Within r²SCAN+D4, SiTeS (No. 2) is found to have a shear modulus of 8 GPa and an E-modulus of 19 GPa.